First-principles data

r2SCAN+rVV10 run on Ca2SnO4 [Pbam], Te substituting for Sn, sublattice concentration 1/8 finished: energy of substitution = 3.4 eV
OFR2 run on ZnAl2GeN4 [I-42m], Bi substituting for Zn, sublattice concentration 1/5 (remark: doubtful: it includes the strain energy of another functional's geometry) finished: energy of substitution = 5.7 eV
r2SCAN-L run on half-Heusler ZrNiGe [F-43m], P substituting for Ge, sublattice concentration 1/8 (remark: doubtful: it includes the strain energy of another functional's geometry) finished: energy of substitution = -0.1 eV
optPBE-vdW run on Heusler NbCo2Al [Fm-3m], Ge substituting for Al, sublattice concentration 1/8 (remark: doubtful: it includes the strain energy of another functional's geometry) finished: energy of substitution = 0.8 eV
SevenNet-l3i5+D3(BJ) (machine-learned potential) run on LiF2H [R-3m], O substituting for F, sublattice concentration 1/16 finished: energy of substitution = 3.2 eV
PET-MAD-S 1.6+D3(BJ) (machine-learned potential) run on ordered In0.25Ga0.75Se, Al substituting for Ga (site 3 of 3) in a sheet, sublattice concentration 1/12 finished: energy of substitution = -0.4 eV
WC run on AuGa5Te8 [C2], I substituting for Te (site 2 of 4), 1 in 16 (remark: doubtful: it includes the strain energy of another functional's geometry) finished: energy of substitution = 0.2 eV
r2SCAN meta-GGA run on Hf4CN [I41md], B substituting for N, sublattice concentration 1/6 finished: energy of substitution = 3.1 eV